First-principles data

r²SCAN predicts that monoclinic Ra2Y(BO3)2Cl (P2_1/m) has a chlorine 3p occupation number per atom of 5.8 and a band center ε_3p − E_VBM of occupied Cl states of -2.23 eV. r²SCAN+U gives CoMnSeO6 (C2/c) an oxygen 2p occupation number per atom of 4.9 and a band center ε_2p − E_VBM of occupied O states of -3.64 eV. r²SCAN gives YFe4Sb12 (Im-3) an yttrium 4d occupation number per atom of 2.1, an occupied Y 4d band center relative to the Fermi level of -3.12 eV, an iron 3d occupation number per atom of 7.1, an occupied Fe 3d band center relative to the Fermi level of -1.84 eV, an antimony 5s occupation number per atom of 1.7 and an occupied Sb 5s band center relative to the Fermi level of -9.46 eV. r²SCAN+rVV10 gives orthorhombic C12H8Cl2CoN4 (Fdd2) a hydrogen 1s occupation number per atom of 0.6, a band center ε_1s − E_VBM of occupied H states of -6.63 eV, a chlorine 3p occupation number per atom of 5.6 and a band center ε_3p − E_VBM of occupied Cl states of -2.50 eV.